Q: What does DFT (LDA) give for a CuInP2S6-type monolayer of CuScP2Se6 (in a form with no polar shift, on the polar form's lattice) (remark: not checked against measurements; it has no polar well)?
A: The energy relative to the polar form is 0.0 meV per 10-atom cell.

Q: What does DFT (LDA) give for a CuInP2S6-type monolayer of AgAlP2Se6 (in a form with no polar shift, on its own relaxed lattice) (remark: not checked against measurements; it has no polar well)?
A: The energy relative to the polar form is 0.0 meV per 10-atom cell.